Crystal	Space group	System	Functional	Result
C14H16B2FeO4	C2/m	57Fe Mössbauer spectrum	r2SCAN+rVV10	isomer shift against α-iron (Fe) 0.41 mm/s; quadrupole splitting (Fe) 1.88 mm/s; field gradient Vzz (Fe) 11.2 ×10²¹ V/m²; field gradient's asymmetry (Fe) 0.29
C28H28Cl6Fe2N4O2S2	P-1	57Fe Mössbauer spectrum	r2SCAN+rVV10	isomer shift against α-iron (Fe) 0.39 mm/s; quadrupole splitting (Fe) 1.80 mm/s; field gradient Vzz (Fe) 10.7 ×10²¹ V/m²; field gradient's asymmetry (Fe) 0.23
lutetium iron hydride LuFeH5	Cmcm	57Fe Mössbauer spectrum	r2SCAN meta-GGA	isomer shift against α-iron (Fe) 0.07 mm/s; quadrupole splitting (Fe) 1.51 mm/s; field gradient Vzz (Fe) 8.89 ×10²¹ V/m²; field gradient's asymmetry (Fe) 0.34
intermetallic HfTi3Fe4	P4/mmm	57Fe Mössbauer spectrum	r2SCAN meta-GGA	isomer shift against α-iron (Fe) -0.24 mm/s; quadrupole splitting (Fe) -0.01 mm/s; field gradient Vzz (Fe) -0.044 ×10²¹ V/m²; field gradient's asymmetry (Fe) 0.62
C12H8FeN10	C2/m	57Fe Mössbauer spectrum	r2SCAN+rVV10	isomer shift against α-iron (Fe) 0.32 mm/s; quadrupole splitting (Fe) -0.35 mm/s; field gradient Vzz (Fe) -2.03 ×10²¹ V/m²; field gradient's asymmetry (Fe) 0.56
FeCuP6	C2/m	57Fe Mössbauer spectrum	r2SCAN meta-GGA	isomer shift against α-iron (Fe) -0.04 mm/s; quadrupole splitting (Fe) -0.47 mm/s; field gradient Vzz (Fe) -2.70 ×10²¹ V/m²; field gradient's asymmetry (Fe) 0.51
molybdenum iron germanide MoFeGe	F-43m	57Fe Mössbauer spectrum	r2SCAN meta-GGA	isomer shift against α-iron (Fe) -0.22 mm/s; quadrupole splitting (Fe) 0.00 mm/s
mercury iron bromide HgFeBr4	P-42c	57Fe Mössbauer spectrum	r2SCAN+rVV10	isomer shift against α-iron (Fe) 0.75 mm/s; quadrupole splitting (Fe) 3.07 mm/s; field gradient Vzz (Fe) 16.3 ×10²¹ V/m²; field gradient's asymmetry (Fe) 0.93; spin moment in atomic sphere (Fe) 3.48 μB
rubidium ytterbium iron selenide RbYbFeSe3	Cmcm	57Fe Mössbauer spectrum	r2SCAN+rVV10	isomer shift against α-iron (Fe) 0.37 mm/s; quadrupole splitting (Fe) -1.17 mm/s; field gradient Vzz (Fe) -6.79 ×10²¹ V/m²; field gradient's asymmetry (Fe) 0.44; spin moment in atomic sphere (Fe) 3.40 μB
C10H5F5Fe	P21/m	57Fe Mössbauer spectrum	r2SCAN+rVV10	isomer shift against α-iron (Fe) 0.36 mm/s; quadrupole splitting (Fe) 2.64 mm/s; field gradient Vzz (Fe) 15.9 ×10²¹ V/m²; field gradient's asymmetry (Fe) 0.01
full-Heusler TiFe2Ge	-	57Fe Mössbauer spectrum	r2SCAN meta-GGA	isomer shift against α-iron (Fe) 0.23 mm/s; quadrupole splitting (Fe) 0.00 mm/s
Zr6FePd2	P-62m	57Fe Mössbauer spectrum	r2SCAN meta-GGA	isomer shift against α-iron (Fe) -0.57 mm/s; quadrupole splitting (Fe) 0.79 mm/s; field gradient Vzz (Fe) 4.76 ×10²¹ V/m²; field gradient's asymmetry (Fe) 0.00
ytterbium magnesium iron hydride Yb4Mg4Fe3H22	P-43m	57Fe Mössbauer spectrum	r2SCAN meta-GGA	isomer shift against α-iron (Fe) 0.00 mm/s; quadrupole splitting (Fe) 0.12 mm/s; field gradient Vzz (Fe) 0.74 ×10²¹ V/m²; field gradient's asymmetry (Fe) 0.00
marcasite iron disulfide	Pnnm	57Fe Mössbauer spectrum	r2SCAN meta-GGA	isomer shift against α-iron (Fe) 0.25 mm/s; quadrupole splitting (Fe) -0.47 mm/s; field gradient Vzz (Fe) -2.54 ×10²¹ V/m²; field gradient's asymmetry (Fe) 0.81
C6H6FeN3O2S	P-1	57Fe Mössbauer spectrum	r2SCAN+rVV10	isomer shift against α-iron (Fe) -0.16 mm/s; quadrupole splitting (Fe) 0.84 mm/s; field gradient Vzz (Fe) 4.86 ×10²¹ V/m²; field gradient's asymmetry (Fe) 0.49
C6H6BrFeNO3S2	P21/c	57Fe Mössbauer spectrum	r2SCAN+rVV10	isomer shift against α-iron (Fe) -0.14 mm/s; quadrupole splitting (Fe) 0.47 mm/s; field gradient Vzz (Fe) 2.79 ×10²¹ V/m²; field gradient's asymmetry (Fe) 0.29
intermetallic Ti2FeRu	Fm-3m	57Fe Mössbauer spectrum	r2SCAN meta-GGA	isomer shift against α-iron (Fe) -0.11 mm/s; quadrupole splitting (Fe) 0.00 mm/s
sodium lithium iron hydride Na3LiFeH6	R-3m	57Fe Mössbauer spectrum	r2SCAN meta-GGA	isomer shift against α-iron (Fe) 0.18 mm/s; quadrupole splitting (Fe) 0.00 mm/s; field gradient Vzz (Fe) -0.012 ×10²¹ V/m²; field gradient's asymmetry (Fe) 0.00
FeAs2 (iron diarsenide)	Pnnm	57Fe Mössbauer spectrum	r2SCAN meta-GGA	isomer shift against α-iron (Fe) 0.26 mm/s; quadrupole splitting (Fe) 1.89 mm/s; field gradient Vzz (Fe) 10.2 ×10²¹ V/m²; field gradient's asymmetry (Fe) 0.86
yttrium iron boride Y2FeB6	Pbam	57Fe Mössbauer spectrum	r2SCAN meta-GGA	isomer shift against α-iron (Fe) 0.25 mm/s; quadrupole splitting (Fe) 1.00 mm/s; field gradient Vzz (Fe) 5.61 ×10²¹ V/m²; field gradient's asymmetry (Fe) 0.66
tantalum iron boride Ta3FeB7	Cmcm	57Fe Mössbauer spectrum	r2SCAN meta-GGA	isomer shift against α-iron (Fe) 0.30 mm/s; quadrupole splitting (Fe) -0.31 mm/s; field gradient Vzz (Fe) -1.83 ×10²¹ V/m²; field gradient's asymmetry (Fe) 0.32
Na2Mg2FeH8	Pbam	57Fe Mössbauer spectrum	r2SCAN meta-GGA	isomer shift against α-iron (Fe) 0.03 mm/s; quadrupole splitting (Fe) 0.51 mm/s; field gradient Vzz (Fe) 2.98 ×10²¹ V/m²; field gradient's asymmetry (Fe) 0.39
cesium cobalt iron chloride CsCoFe2Cl8	P-1	57Fe Mössbauer spectrum	r2SCAN+rVV10	isomer shift against α-iron (Fe) 0.56 mm/s; quadrupole splitting (Fe) 1.57 mm/s; field gradient Vzz (Fe) 9.12 ×10²¹ V/m²; field gradient's asymmetry (Fe) 0.46; spin moment in atomic sphere (Fe) 3.61 μB
Fe2PdBr8	C2/m	57Fe Mössbauer spectrum	r2SCAN+rVV10	isomer shift against α-iron (Fe) 0.31 mm/s; quadrupole splitting (Fe) 1.09 mm/s; field gradient Vzz (Fe) 5.90 ×10²¹ V/m²; field gradient's asymmetry (Fe) 0.82; spin moment in atomic sphere (Fe) 3.72 μB